Computed values

ScPt2Zn (space group P4/mmm), neutral Zn-on-Pt antisite, 32-atom cell by GGA-PBEsol → mean density of states in a window of roughly ±0.4 eV centred on EF 0.302 states/eV per atom
NbPdSi (space group Pnma), platinum atom occupying a palladium lattice site, 1/8 substitution by HSE → mean density of states in a window of roughly ±0.4 eV centred on EF 0.406 states/eV per atom